compound  symmetry  case  method  remark  result
CHOH* dissociation to COH* + H* on the IrAl(110) surface exposing both Al and Ir  -  -  optB88-vdW//rev-vdW-DF2  not checked against measurements  reaction energy for separately adsorbed reactants and products -0.14 eV
free-standing 2H-WS₂ monolayer with an adsorbed Ni atom  -  -  DFT-HSE06  a hybrid suits the metal reservoir poorly; not checked against measurements  neutral defect formation energy referenced to fcc Ni 1.71 eV
an adlayer of CN on Cu(111)  -  0.9 nm² cell  rev-vdW-DF2  the surface itself rearranges; at best metastable in rev-vdW-DF2  φ (coverage 6.7 nm⁻²) 7.12 eV; mean Bader partial charge summed over each adsorbate, at 6.7 adsorbates per square nanometer -0.57 e
gas-phase reaction SiMe3(NMe2) + HF → SiMe2F(NMe2) + CH4  -  -  CCSD(T)//PBE0-D3(BJ)  -  reaction enthalpy at 298 K -162.9 kJ mol⁻¹
thermal ALD of Ir on Ir(111) from Ir(CH2CHCHCH2)Cp, then HI, then H2  -  doses: 10 Pa for 2 s then 100 Pa for 10 s then 100 Pa for 10 s, with 5 s purges  a mean-field microkinetic model on rev-vdW-DF2 (worse than guessing on published processes)  this model missed its lab check; the model has no sink for the precursor's carbon, so any that stays limits growth; no growth of Ir; that may be false, as this functional puts deposition too far uphill; not yet steady  net growth per cycle (GPC) of Ir at 100 °C 0.021 atoms/nm²
H-Ge(111) surface with each top Ge atom singly terminated  -  etch step (*Ge)3GeH + HBr(g) → (*Ge)3GeBr + H2(g) (HBr replacing H), 1.25 nm² cell  r²SCAN+rVV10  -  change in zero-point energy from the adsorbed reactant to the transition state -0.03 eV; ZPE correction to the transition-state energy relative to the separated reactants -0.01 eV; ZPE correction to the reactant adsorption energy 0.02 eV; ΔZPE of reaction (isolated reactants to isolated products) -0.07 eV
yttrium-doped ZrO₂ in the polar Pca2_1 phase, Y on 6.25% of cation sites with compensating V_O on 1.56% of O sites  -  (111) film at -1% biaxial strain, one quasi-random Zr30Y2O63 cell, uniform polarization reversal through the tetragonal structure  DFT-r2SCAN  not checked against measurements  polarisation switching barrier 32.0 meV per formula unit; reaction energy of polarization switching, E_final − E_initial, without dopant rearrangement 15.2 meV per formula unit; Ps along c (ΔP/2) 48.0 μC/cm²
electron-induced dipolar dissociation (DD) of an isolated CaCl molecule into Ca⁺ and Cl⁻  -  -  B2GP-PLYP-D3(BJ)//ωB97X-D3(BJ)  not checked against measurements  minimum energy thermochemically required for the reaction at 0 K 6.63 eV
non-crystalline In-Zn oxide of metal composition In:Zn = 1:1  -  O atom (bonded to 1 In and 3 Zn; 3.32 Å from the defect) at interstitial H (charge -1; as H on metal; nearest metals In at 1.8 Å, Zn at 2.3 Å, Zn at 2.7 Å, Zn at 2.9 Å and Zn at 3.0 Å)  HSE06 on r²SCAN geometries  such values missed their lab check; a learned potential made the glass; usually not the lowest form at this charge; includes a lasting rearrangement of the glass  electric quadrupole coupling constant C_Q of the O-17 nucleus 2.62 MHz
gas-phase reaction SiBr(CH3)3 → SiBr(CH3)2 + CH3  -  -  a collision-limit estimate on ωB97M(2)//PBE0-D3(BJ) with Lindemann falloff  not checked against measurements  upper bound on the rate constant as log10(k/s⁻¹), 300 °C, 100 Pa N₂ -16.7
bare W(110)  -  HfCl4 adsorbed on a full inhibitor layer of N,N-dimethylaniline (bound by PhNMe2 → C8H10N* + ½ H2; 2.0 per nm²), 1.48 nm² cell, gas at 10 Pa  transition-state theory on optB88-vdW//r²SCAN+rVV10  not checked against measurements; with estimated vibrations  log10 of the fractional coverage of physisorbed or chemisorbed intact molecules in equilibrium with the gas at 250 °C, not counting reactions -5.3
La-Au-Al compound LaAuAl₃  I4mm, tetragonal  r2SCAN structure  r²SCAN with spin–orbit coupling  -  ρ₀λ product along a (constant mean free path approximation) 22.9 ×10⁻¹⁶ Ω m²; product of bulk resistivity and electron mean free path for current along c, with constant mean free path 23.6 ×10⁻¹⁶ Ω m²; resistivity × mean free path (constant MFP, based on direction-averaged conductivity) 23.1 ×10⁻¹⁶ Ω m²
molecular O₂ trapped interstitially in an amorphous In/Ga/Zn oxide, In:Ga:Zn = 10:1:1  -  at a site beside a void where it rests at charge 0 as a triplet O2 molecule, with O bonded to no metal, and O bonded to no metal  DFT-HSE06  a learned potential made the glass; not checked against measurements, and a related check on crystals missed; one site in one model  (0/-) CTL below the CBM 0.32 eV
gaseous TeH(NMe2)  -  name: (dimethylamido)hydridotellurium  binary-encounter-Bethe (BEB) theory on Hartree-Fock orbitals with an ωB97M-V threshold  not checked against measurements  ionization rate constant Kiz for Maxwellian electrons at Te = 2 eV 7.2e-16 m³/s; ionization rate constant Kiz for Maxwellian electrons at Te = 3 eV 4.4e-15 m³/s; ionization rate constant Kiz for Maxwellian electrons at Te = 5 eV 2.3e-14 m³/s; ionization rate constant Kiz for Maxwellian electrons at Te = 10 eV 1e-13 m³/s
the aqueous cleavage of the Si-N bond of Si(OH)3-NH2 (a cluster model of silicon nitride) by water  -  1 further explicit water, in pure water, associative path  ωB97M-V/SMD//B3LYP-D4  this method missed its lab check; the change with temperature is unreliable; ωB97M-V's Si-N barriers are far below those from measured etch rates  largest free energy barrier at 80 °C measured from the reactants or any preceding minimum 77.1 kJ mol⁻¹; per-bond log10 TST rate (rate in s⁻¹) in water alone at T = 80 °C 1.5; largest free energy barrier at 160 °C measured from the reactants or any preceding minimum 91.0 kJ mol⁻¹; per-bond log10 TST rate (rate in s⁻¹) in water alone at T = 160 °C 2.0
uncovered (0001) face of ruthenium  -  intact adsorbed imidazole, coverage 0.99 per nm²  r²SCAN on r²SCAN+rVV10 geometries  -  work function of the adsorbate-covered surface 4.02 eV
gas-phase dissociative electron attachment e⁻ + (CH2SiH2)2 → C2H7Si2⁻ (SMILES [CH]1[SiH2]C[SiH2]1) + H  -  parent molecule: 1,3-disilacyclobutane  CCSD(T)//ωB97X-D3(BJ)  not checked against measurements  minimum energy thermochemically required for the reaction at 0 K 2.34 eV
a-Al₂O₃ (7.2 OH/nm²)  -  reaction PhSH → SPh* + H* (by S-H scission; PhSH = benzenethiol), 1.11 nm² cell, gas at 10 Pa  transition-state theory on r²SCAN+rVV10  this method missed its lab check on sticking probabilities; one patch of a glass that a learned potential made; the slab has a lower form; with estimated vibrations  log10 of the frequency factor for reaction of the adsorbed molecule in s⁻¹ at 250 °C 11.2; log10[k(250 °C)/s⁻¹] for the adsorbed precursor state reacting 4.5
bare TiN(100)  -  surface Ti atom (bonded to 5 N, and to O of the adsorbate; level with the adsorbate-free surface's top heavy atom; one of 3 alike) beside reacted MeSO3H (split into CH3O2S (on Ti) and OH (on Ti)), coverage 0.86 per nm²  r²SCAN on r²SCAN+rVV10 geometries  other products may be lower  Q_Bader of Ti (ground state) 1.94 e; final-state Bader charge of Ti, including the core-hole charge 1.56 e; range of initial-state Ti 2p3/2 core-level shifts among like atoms (max − min) 0.25 eV
wurtzite AlN  P63mc  interstitial B  DFT-HSE06  a lower state may be missing; this method missed its lab check on levels  zero-phonon energy for electron capture at a centre of charge +2 2.96 eV; Franck-Condon shift dFC for capture of an electron by a center of charge +2 1.21 eV; peak emission energy Eem for electron capture at charge +2 (if radiative) 1.75 eV; full width at half maximum of the emission band at 300 K for electron capture at charge +2 0.75 eV
gas-phase reaction ZrCl4(py) → ZrCl4 + pyridine  -  py: pyridine  ωB97M(2)//PBE0-D3(BJ)  not checked against measurements  bond dissociation enthalpy, ΔH_298 97.7 kJ mol⁻¹
amorphous In-Ga-Zn oxide (In:Ga:Zn = 3:2:1)  -  O atom (bonded to 3 Ga; 2.93 Å from the defect) at an O vacancy (charge 0; the missing O was bonded to 2 In and 1 Ga; nearest metals In at 1.8 Å, In at 2.3 Å, Ga at 2.6 Å, Ga at 3.0 Å and Ga at 3.3 Å)  DFT-r2SCAN  not checked against measurements; a learned potential made the glass; it may ionize in a larger cell; with the core hole its sign may differ  O 1s BE shift (initial state only) vs. mean O BE of the defect-free film 0.36 eV; initial-state ΔBE(O 1s) vs. the same atom without the defect 0.16 eV
gas-phase reaction Zn(iPr)2 + NH3 → Zn(iPr)(NH2) + C3H8  -  -  ωB97M-V//PBE0-D3(BJ)  not checked against measurements; the barrier from the reactants' complex may be much higher  single-step enthalpy barrier at 298 K from separated reactants 108.9 kJ mol⁻¹; Gibbs free energy of activation at 298 K and 1 bar (one step, relative to separated reactants) 154 kJ mol⁻¹; Gibbs free energy of activation at 500 K and 1 bar (one step, relative to separated reactants) 184 kJ mol⁻¹; Gibbs free energy of activation at 700 K and 1 bar (one step, relative to separated reactants) 215 kJ mol⁻¹
SiHCl₃ adsorbed on the (110) facet of Mo₃Si with Si as the terminating layer  -  -  detailed balance with unit sticking on optB88-vdW//rev-vdW-DF2  the same calculation in rev-vdW-DF2 missed its lab check on binding energies  log10 of the rate constant for desorption in s⁻¹ at 200 °C 10.5; log10 of the rate constant for desorption in s⁻¹ at 300 °C 11.3; log10 of the rate constant for desorption in s⁻¹ at 400 °C 11.9
neutral aqueous hydrolysis of Sc(OH)F(H₂O)–OSc(OH)₂(H₂O) (a cluster mimicking Sc₂O₃) at the Sc–O bond  -  3 further explicit waters, in pure water, hydrolysis  r²SCAN-D4/SMD//B3LYP-D4  this method missed its lab check; the change with temperature is unreliable; the metal has fewer neighbors than in many solids, so may react far more easily than its film; the metal may hold too few waters; ωB97M-V's barriers on metals are below measured ones; forms with a further bridge, which can be much lower, were left out  per-bond log10 TST rate (rate in s⁻¹) in water alone at T = 80 °C 7.0; per-bond log10 TST rate (rate in s⁻¹) in water alone at T = 160 °C 8.0
gaseous WF(NH2)⁻  -  anion of: amidofluorotungsten  ωB97M-V//ωB97X-D3(BJ)  -  multiplicity of the electronic ground state 4
the gas-phase dissociation TiCpF2⁻ → TiF2 + Cp⁻  -  -  ωB97M-V//ωB97X-D3(BJ)  not checked against measurements; a ground state's spin is unsure  D(0 K) 2.93 eV
a single Cu adatom at an A step (with a square microfacet) of Rh(111)  -  -  r²SCAN+rVV10  this method missed its lab check on barriers; the slab's magnetism may be an artefact  upper-terrace diffusion barrier (hopping) 0.119 eV; hopping activation energy along the base of the step 0.501 eV; E_hop for descent over the step (from the upper edge) 0.445 eV; additional step-edge barrier for hopping down, taken as descent saddle energy minus terrace saddle energy 0.378 eV; descent saddle-point energy for the exchange mechanism, relative to the upper-edge adsorption site 0.767 eV; EES (exchange), descent saddle relative to terrace saddle 0.699 eV
the first transition state in the aqueous cleavage of the Si-O bond of SiF3-OSi(OH)2F (a cluster model of SiO2) by H3PO4  -  3 further explicit waters, etchant at 1 mol/L, associative path; at this point: Si-O forms  ωB97M-V/SMD//B3LYP-D4  -  bond order (Wiberg) of the Si–O linkage to the departing fragment 0.74; IAO atomic charge at the Si centre 2.08 e; net atomic charge of the leaving O from IAO population analysis -1.02 e; Wiberg index of the developing Si···O bond 0.23
elementary step SiClCH₃* → CH₃* + SiCl* on the Ru/Si-terminated (110) surface of RuSi in the CsCl structure type  -  -  harmonic transition-state theory on optB88-vdW//rev-vdW-DF2  the same calculation in rev-vdW-DF2 missed its lab check on barriers  log10(kf/s⁻¹) at 200 °C 0.3; log10(kf/s⁻¹) at 300 °C 2.5; log10(kf/s⁻¹) at 400 °C 4.0; log10 of the reverse rate coefficient in s⁻¹ per surface site at 300 °C, for unit coverages of the reacting species 8.9
monoclinic (P21/c) ZrO2 with Si on 6.25% of the cation sites and Ti on 6.25% of the cation sites  -  stress-free, one quasi-random Zr28Si2Ti2O64 cell  DFT-r2SCAN  not checked against measurements; the monoclinic phase is strongly distorted  mean optical dielectric constant 4.84
amorphous Si₃N₄ with surface densities of 4.3 NH₂ and 4.3 NH per nm²  -  reaction [C5H9O2]* + MoO2Cl2 → Cl* + [C5H9O2]MoO2Cl at a full inhibitor layer of pivalic acid (bound by tBuCOOH + NH2* → C5H9O2* + NH3; 3.4 per nm²), less one molecule per cell,, 1.16 nm² cell, gas at 10 Pa  transition-state theory on rev-vdW-DF2//r²SCAN+rVV10  not checked against measurements; from a constrained structure, not a true saddle; its edge-sharing tetrahedra may be unusually reactive; one patch of a glass that a learned potential made; the slab has a lower form; with estimated vibrations  log₁₀ of the net reaction rate per surface site (s⁻¹) at 250 °C, side reactions ignored -6.8; log₁₀ of the net reaction rate per surface site (s⁻¹) at 400 °C, side reactions ignored -5.7; log₁₀ of the net reaction rate per surface site (s⁻¹) at 550 °C, side reactions ignored -5.0